First-principles data

According to PBE0-D3(BJ)//ωB97X-D3(BJ), the gas-phase dissociation TaF4(OSiMe3) → TaF3(OSiMe3) + F (remark: not checked against measurements) has a 0 K bond dissociation energy of 6.00 eV.

According to r2SCAN meta-GGA, Pt_Ga in zinc-blende gallium monoarsenide [F-43m] (net spin 1 μB at charge 0 and 0 μB at charge -1) (remark: the spin is unsure; a lower electronic state was found; such values missed their lab check) has an emission FWHM at 0 K for electron capture in charge state 0 of 0.09 eV and a free-to-bound emission linewidth at 0 K (hole capture in charge state -1) of 0.10 eV.

At the RPBE + harmonic transition-state theory on rescaled r²SCAN geometries and vibrations level, N diffusing interstitially in CuAl2 (copper dialuminide) [I4/mcm] (in the fastest direction, along [001], under 1 bar of N2, as if the solution stayed dilute and no compound formed) (remark: not checked against measurements; beyond the dilute limit, so only a formal value) shows a log₁₀ of the permeability Φ (atoms m⁻¹ s⁻¹) at 100 °C of 8.5, a log₁₀ of the permeability Φ (atoms m⁻¹ s⁻¹) at 400 °C of 12.8 and a log₁₀ of the permeability Φ (atoms m⁻¹ s⁻¹) at 800 °C of 14.8.

According to PBEsol ΔSCF on r²SCAN+rVV10 geometries, a Hf atom (in C3H9HfNO; bonded to O and N, and to 2 O of the surface) of the adsorbed product of the step (O)2Hf(NEtMe)2* + H2O → (O)2Hf(NEtMe)(OH)* + HNEtMe (earlier: Hf(NEtMe)4 binds at O-H and loses NEtMe as HNEtMe, then the grafted group loses NEtMe as HNEtMe to another O-H) on OH-terminated amorphous SiO2 (4.1 OH nm⁻²) (coverage 0.69 per nm²) (remark: not checked against measurements; one small patch, and a learned potential made the glass; the surface is metastable, as it has a lower form; the product may have lower forms; less sure for a transition metal in a compound) has a Hf 4f7/2 core-level shift (CLS) referenced to Hf coordinated by 4 N in the free Hf(NEtMe)4 molecule of 1.91 eV.

At the r²SCAN+rVV10 level, bare WC(0001), ending in W shows a d-band center εd (top-layer W, vs. EF) of 0.45 eV.

At the B2GP-PLYP-D3(BJ)//ωB97X-D3(BJ) level, the gas-phase ion-pair formation e⁻ + BeF2 → BeF⁺ + F⁻ + e⁻ (remark: not checked against measurements) shows a thermochemical reaction threshold ΔE(0 K) of 12.83 eV.

According to RPBE//r²SCAN+rVV10, the ligand transfer F* + BCl3 → Cl* + BFCl2, which hands Cl to a top Hf atom (originally bonded to 5 F and 3 O; already with 1 Cl in place of as many F) on F-covered monoclinic HfO2(-111), 18.3 F atoms/nm² (1.31 nm² cell) (remark: r2SCAN+rVV10 missed its lab check on barriers; a lower path may exist; a surface atom is also pulled from its site; the starting surface has a lower form; the surface is metastable, as it has a lower form) has a barrier height measured from the adsorbed state of 0.42 eV, an energy of the transition state relative to the isolated reactants of 0.77 eV, a reverse barrier from the adsorbed products of 0.95 eV and an overall barrier including desorption (largest rise from any state to a later one) of 0.77 eV.

According to HSE06 hybrid DFT, an O vacancy with added Cl near the interface of orthorhombic Hf0.5Zr0.5O2(100) on amorphous SiO2 (0.3 Å into the orthorhombic Hf0.5Zr0.5O2 from interface 1) (remark: one site in one model; includes a wider rearrangement of the stack; not checked against measurements) has a passivation reaction energy (negative if exothermic) exchanging atoms with Cl2 molecules (Fermi level at mid-gap of orthorhombic Hf0.5Zr0.5O2) of -0.69 eV and a passivation reaction energy (negative if exothermic) from HCl, releasing 1/2 H2 (Fermi level at mid-gap of orthorhombic Hf0.5Zr0.5O2) of 0.29 eV.

At the one-shot HSE06 on r²SCAN+rVV10 orbitals and geometries level, a freestanding (111)-oriented Hf0.5Zr0.5O2 thin film 5 cation layers thick, cut from the ferroelectric orthorhombic Pca2_1 phase (polar axis c, Hf and Zr in alternate planes, with 3 H2O taken up on each face per 45 Å² cell) (remark: not checked against measurements) shows an energy of the parent bulk crystal relative to the bulk monoclinic (P21/c) phase of 66.1 meV per cation.

At the r²SCAN+rVV10 level, Y+Nb co-substituted HfO2 with the tetragonal P42/nmc structure (cation-site fractions: 12.5% Y, 12.5% Nb) (stress-free, one quasi-random Hf24Y4Nb4O64 cell) (remark: not checked against measurements) shows a calculated band gap (counting any defect levels) of 3.66 eV.

According to ωB97M-V/SMD//B3LYP-D4, the intermediate in the aqueous cleavage of the Si-O bond of Si(OH)2F-OSi(OH)3 (a cluster model of SiO2) by water (helped by HF) (3 further explicit waters, etchant at 1 mol/L, associative path; at this point: adduct) has a Si(central)–O(leaving) Wiberg index of 0.68, an IAO charge on the central Si atom of 1.95 e and a leaving O atom charge (IAO) of -1.03 e.

According to r2SCAN meta-GGA, F_i in low-density a-InGaZnO4 (ρ = 4.75 g/cm³) (charge -1, as a fluoride ion, with F bonded to In at 2.26 Å, In at 2.28 Å) (remark: a learned potential made the glass) has a highest harmonic LVM wavenumber of the defect in a rigid host of 301 cm⁻¹ and a net charge on that F (Bader partitioning) of -0.81 e.